Computed values

Within MACE-MPA-0 (machine-learned potential), CuNb2MoCo8 in P-4m2 is found to have an elastic tensor component C44 of 86.78 GPa, a ν (Hill average) of 0.332, a longitudinal sound speed in the polycrystalline material of 5.798 km/s, a S-wave velocity of the polycrystalline material of 2.908 km/s and a Debye temperature derived from elastic moduli of 420.8 K.